Computed values

1. zirconium gallium carbide (Zr$_3$GaC) (#221): r2SCAN enthalpy of formation -0.7 eV/atom
2. lead cadmium oxide (Pb$_2$CdO$_3$) (#139): LDA (remark: doubtful: it includes the strain energy of another functional's geometry) enthalpy of formation -1.2 eV/atom
3. ordered Ga$_{0.2}$Al$_{0.8}$P$_{0.2}$Sb$_{0.8}$ (#160): HSE06 (remark: doubtful: it includes the strain energy of another functional's geometry) enthalpy of formation -0.3 eV/atom
4. ordered Ga$_{1.5}$Al$_{1.5}$N$_2$P (#156): PBEsol enthalpy of formation -0.7 eV/atom
5. tantalum niobium carbide (Ta$_4$Nb$_2$C$_3$) (#156): PET-OMat-S (machine-learned potential) enthalpy of formation -0.6 eV/atom
6. ordered W$_{0.5}$Mo$_{0.5}$IrCo$_2$ (#38): PET-OMat-S (machine-learned potential) enthalpy of formation -0.2 eV/atom
7. VBr3 (C2/m), spins ferromagnetic: LDA (remark: doubtful: it includes the strain energy of another functional's geometry) enthalpy of formation -1.1 eV/atom; vs experiment: VBr3 (BiI3 type, R-3): formation enthalpy -447 kJ/mol
8. H4GeNCl3 (R3): rev-vdW-DF2 (remark: doubtful: it relaxed to a cell whose proportions differ from the given one's by over 8%) enthalpy of formation -0.7 eV/atom
9. ordered In$_{0.5}$Ga$_{0.5}$BN$_2$ (#121): MACE-MPA-0 (machine-learned potential) enthalpy of formation -0.2 eV/atom
10. nickel silicide (Ni$_5$Si) (#12): SevenNet-l3i5 (machine-learned potential) enthalpy of formation -0.3 eV/atom
11. Ag$_2$CdSiSTe$_3$ (#8): PET-MAD-S 1.6 (machine-learned potential) enthalpy of formation -0.3 eV/atom
12. strontium phosphide (SrP) (#194), started as NiAs type: r2SCAN enthalpy of formation -0.7 eV/atom
13. Mg-Pt-Ga compound MgPtGa (#107): PBEsol enthalpy of formation -0.6 eV/atom
14. copper selenide (Cu$_4$Se) (#114): PBEsol enthalpy of formation 0.2 eV/atom
15. CsKLaBiSe$_4$ (#10): PBEsol enthalpy of formation -1.3 eV/atom
16. Nb-Ga-Bi compound Nb$_6$GaBi (#200): SCAN enthalpy of formation -0.1 eV/atom
17. YSc3BN5 (Imm2): MACE-MPA-0 (machine-learned potential) enthalpy of formation -1.2 eV/atom
18. In$_3$BP$_2$Sb$_2$ (#6): PBEsol enthalpy of formation 0.1 eV/atom
19. Mo-Fe compound MoFe$_3$ (#63): PBEsol enthalpy of formation 0.1 eV/atom
20. Mn-Au compound Mn$_5$Au (#65): MACE-MPA-0 (machine-learned potential) enthalpy of formation 0.1 eV/atom
21. CuAgSc$_2$S$_3$Te (#8): MACE-MPA-0+D3(BJ) (machine-learned potential) enthalpy of formation -1.0 eV/atom
22. YScTl2Se4 (P2/m): PBEsol enthalpy of formation -1.3 eV/atom
23. lanthanum tin bismuth oxide (LaSn$_2$BiO$_6$) (#148): LAK (remark: doubtful: it includes the strain energy of another functional's geometry) enthalpy of formation -1.8 eV/atom
24. titanium selenide (Ti$_2$Se$_3$) (#11): MACE-MPA-0 (machine-learned potential) enthalpy of formation -1.2 eV/atom